{"compound": "ordered SrTe0.25S0.75", "space_group": "Pm-3m, no. 221", "method": "PET-OMat-S+D3(BJ) (machine-learned potential)", "orientation-averaged phonon thermal conductivity at 300 K [W m⁻¹ K⁻¹]": 5.009, "lattice thermal conductivity (κ_xx + κ_yy + κ_zz)/3 at 300 K with one isotope per element [W m⁻¹ K⁻¹]": 5.061}
{"compound": "Ta-V-In compound TaVIn", "space_group": "Imma, no. 74", "method": "N12", "formation energy from the elements [eV atom⁻¹]": 0.24}
{"compound": "monoclinic nitrogen(IV) oxide", "method": "PBEsol+D3", "softest optical mode frequency at q = 0 (negative if unstable) [cm^-1]": 45.73}
{"compound": "Ta-Nb-V compound TaNbV3", "space_group": "Cm, no. 8", "system": "9 GPa", "method": "r2SCAN meta-GGA", "distance from niobium to the furthest atom in its first coordination sphere [Å]": 3.198, "relative volume change [%]": -4.362}
{"compound": "Hf-Cu-Zn compound HfCuZn", "space_group": "P-6m2, no. 187", "method": "HSE06 hybrid DFT", "remark": "doubtful: it includes the strain energy of another functional's geometry", "formation energy from the elements [eV atom⁻¹]": -0.10}
{"compound": "Sr-Ag compound Sr2Ag", "space_group": "Pnnm, no. 58", "method": "MACE-MPA-0 (machine-learned potential)", "G_VRH [GPa]": 6.91, "isotropic Young's modulus in the Voigt–Reuss–Hill (VRH) scheme [GPa]": 18.02, "Poisson's ratio (Voigt–Reuss–Hill average)": 0.304, "polycrystalline P-wave velocity [km/s]": 2.634, "transverse sound velocity v_t of the polycrystalline aggregate [km/s]": 1.396, "Θ_D (elastic) [K]": 131.4}
{"compound": "Mg-Ti-Cu-Zn compound MgTiCuZn", "space_group": "F-43m, no. 216", "method": "DFT (PBEsol)", "intrinsic resistivity at 300 K [μΩ·cm]": 18.3}
{"compound": "Ba2LuBiO6", "space_group": "Fm-3m", "method": "r2SCAN0", "computed energy gap [eV]": 4.51}
{"compound": "H1 Lu1 Se1 Te1", "space_group": "Pm, no. 6", "method": "vdW-DF-cx", "m_h* (harmonic average over directions) [m_0]": 0.298}
{"compound": "Mg3Cd2Se5", "space_group": "R-3m", "method": "DFT (PBEsol)", "mean atomic volume [Å³ per atom]": 21.1}
{"compound": "Pb1 S3 Se1 Sn3", "space_group": "Cm, no. 8", "method": "r2SCAN meta-GGA", "remark": "doubtful: the cell and its end members may not have kept one structure", "ΔH_mix relative to Pb4S3Se (C2/m) and Sn4S3Se (C2/m) [meV/atom]": -2.914}
{"compound": "Ta2Zr3VN6", "space_group": "P-6m2", "method": "HISS", "computed energy gap [eV]": 0.00}
{"compound": "platinum nickel oxide PtNi3O6", "space_group": "R3, no. 146", "system": "(0001) in-plane biaxial strain of +3%", "method": "r2SCAN+rVV10", "mean atomic volume [Å³ per atom]": 9.9}
{"compound": "Au-Cu compound AuCu", "space_group": "I41/amd, no. 141", "method": "PET-MAD-S 1.6 (machine-learned potential)", "softest optical mode frequency at q = 0 (negative if unstable) [cm^-1]": 96.04}
{"compound": "Hg3Cd3SeTe5", "space_group": "P3m1", "method": "r2SCAN meta-GGA", "formation energy from the elements [eV atom⁻¹]": -0.38}
{"compound": "copper silicide Cu4Si", "space_group": "Im-3m, no. 229", "method": "DFT (PBEsol)", "softest optical mode frequency at q = 0 (negative if unstable) [cm^-1]": -89.13}
{"compound": "titanium tin oxide TiSn2O6", "space_group": "P-31m, no. 162", "method": "DFT-LDA", "remark": "without LO-TO splitting", "highest-frequency Γ mode without LO–TO splitting [cm^-1]": 724}
{"compound": "lanthanum zirconium arsenide LaZrAs2", "space_group": "R-3m, no. 166", "method": "r2SCAN meta-GGA", "mean atomic volume [Å³ per atom]": 24.3}
{"compound": "Th2SiGeSe2", "space_group": "Immm", "method": "rMS-RPBEl", "electronic DOS in a window of about ±0.4 eV centered on the Fermi energy [states/eV per atom]": 0.205}
{"compound": "GaAl3Sb3As", "space_group": "R3m", "method": "vdW-DF3-opt1", "mean atomic volume [Å³ per atom]": 27.5}
{"compound": "CrCoGe", "space_group": "P63/mmc", "method": "HSE06 hybrid DFT", "magnetic moment [μ_B/atom]": 1.38}
{"compound": "Co-Cu-Pd compound CoCuPd8", "space_group": "Cmmm, no. 65", "method": "PET-OMat-S (machine-learned potential)", "mean atomic volume [Å³ per atom]": 14.6}
{"compound": "ordered PtAs0.5P1.5", "space_group": "P21, no. 4", "method": "r2SCAN meta-GGA", "formation energy from the elements [eV atom⁻¹]": -0.73}
{"compound": "Sr-Ca-Rh-Sn compound SrCaRh4Sn4", "space_group": "Cmmm, no. 65", "method": "PET-MAD-S 1.6 (machine-learned potential)", "mean atomic volume [Å³ per atom]": 22.3}
{"compound": "Ge1 Pb3 S4", "space_group": "R-3m, no. 166", "method": "HSE06 hybrid DFT", "computed energy gap [eV]": 0.66}
{"compound": "Ca1 Co2 Sb1 Si1", "space_group": "I4mm, no. 107", "system": "(001) in-plane biaxial strain of +2.4%", "method": "r2SCAN meta-GGA", "electronic DOS in a window of about ±0.2 eV centered on the Fermi energy [states/eV per atom]": 0.695, "ΔE vs. the undeformed cell [meV/atom]": 9.940, "mean biaxial stress (tension positive) [GPa]": 3.757}
{"compound": "Mn-Fe-Ga compound MnFe2Ga", "space_group": "Fm-3m, no. 225", "system": "fixed MnFe2Si cell", "method": "SevenNet-l3i5 (machine-learned potential)", "softest optical mode frequency at q = 0 (negative if unstable) [cm^-1]": 114.2}
{"compound": "yttrium palladium tin silicide Y2Pd4SnSi3", "space_group": "Amm2, no. 38", "system": "fixed Y2Mn4SnSi3 cell", "method": "DFT (PBEsol)", "softest optical mode frequency at q = 0 (negative if unstable) [cm^-1]": 74.07}
{"compound": "Y-Hf-Ru-Ir compound Y2Hf2Ru3Ir", "space_group": "I4mm, no. 107", "method": "r2SCAN meta-GGA", "mean atomic volume [Å³ per atom]": 18.3}
{"compound": "ordered Ge0.9Si0.1", "space_group": "R3m, no. 160", "method": "DFT-LDA", "mean atomic volume [Å³ per atom]": 21.6}
{"compound": "calcium silver rhodium hydride CaAgRhH6", "space_group": "F-43m, no. 216", "method": "vdW-DF2", "mean atomic volume [Å³ per atom]": 10.5}
{"compound": "cadmium lead selenide Cd5PbSe6", "space_group": "C2/m, no. 12", "method": "DFT (PBEsol)", "formation energy from the elements [eV atom⁻¹]": -0.50}